bare β-Si3N4 (10-10) surface, surface N atom (bonded to 3 Si, and to Hf of the adsorbate; level with the adsorbate-free surface's top heavy atom; one of 2 alike) beside intact adsorbed HfCl4, coverage 0.76 per nm² by HSE06 ΔSCF on r²SCAN+rVV10 geometries (remark: its lab check passed, but had no case like this; partly dissociated, with a bond stretched by over 18%; at best metastable, as a reacted form is lower) → binding energy Eb of the nitrogen 1s level with respect to the vacuum level of the surface without adsorbates (calibrated to one measured line) 404.63 eV, N 1s BE shift from the substrate signal 1.04 eV
amorphous SiO2 with 4.1 Si-CH3 per nm², N atom (in NH; bonded to H, and to C and Si of the surface) of reacted atomic N (turned into CH3N (with CH3 from the slab, on Si)), coverage 0.69 per nm² by r²SCAN ΔSCF on r²SCAN+rVV10 geometries (remark: its lab check passed, but had no case like this; one small patch, and a learned potential made the glass; other products may be lower) → binding energy Eb of the nitrogen 1s level with respect to the vacuum level of the surface without adsorbates (calibrated to one measured line) 404.17 eV
pristine TiN (100) facet, surface N atom (bonded to 5 Ti, and to W of the adsorbate; level with the adsorbate-free surface's top heavy atom) beside the adsorbed product of the step WF6 → WF5* + F*, coverage 0.86 per nm² by RPBE ΔSCF on r²SCAN+rVV10 geometries (remark: its lab check passed, but had no case like this; the program warned about the relaxation's electronic state; the product may have lower forms) → binding energy of the N 1s photoemission line (zero at the Fermi level, calibrated using one measured line) 397.84 eV, N 1s BE shift from the substrate signal 0.62 eV
fluorinated (001) surface of monoclinic HfO2 with a bridging F coverage of 7.6 nm⁻², N atom (bonded to 2 C and Hf, and to Hf of the surface; one of 2 alike) of intact adsorbed Hf(NMe2)4, coverage 0.95 per nm² by HSE06 ΔSCF on r²SCAN+rVV10 geometries (remark: its lab check passed, but had no case like this; one of several forms of this termination; the surface is metastable, as it has a lower form) → binding energy Eb of the nitrogen 1s level with respect to the vacuum level of the surface without adsorbates (calibrated to one measured line) 403.71 eV